Calculated properties

With DFT-PBEsol, we obtain for Pd_6 cluster on uncovered β-Si₃N₄(0001) (unreacted with the surface) (remark: the same calculation in r2SCAN+rVV10 missed its lab check; a larger cell may hold a lower, longer shape; the surface is metastable, as it has a lower form; the flat form isn't level) a total energy difference, heaped or upright configuration minus flat-lying configuration of 1.72 eV.
With rev-vdW-DF2, we obtain for Fe_2 on α-cristobalite SiO₂(101) with 4.9 F/nm² (unreacted with the surface) (remark: the same calculation in r2SCAN+rVV10 missed its lab check; the two forms lie at unlike depths, so it's no preference of shape; rests on an intact structure that is metastable against reacting with the surface; the heaped form may be barely stable, or a saddle; the flat form isn't level) a total energy difference, heaped or upright configuration minus flat-lying configuration of 0.22 eV.
Calculations on an adsorbed niobium cluster of 6 atoms on clean α-Al₂O₃(0001) (unreacted with the surface) with r2SCAN+rVV10 (remark: this method missed its lab check; the flat form isn't level) yield a total energy difference, heaped or upright configuration minus flat-lying configuration of -0.22 eV.
With r2SCAN+rVV10, we obtain for 3-atom zinc cluster on the (100) surface of copper (unreacted with the surface) (remark: this method missed its lab check) a total energy difference, heaped or upright configuration minus flat-lying configuration of 1.29 eV.